Calculated properties

ZnAg in Fd-3m was studied in HSE, where its bulk elastic modulus equals 88 GPa.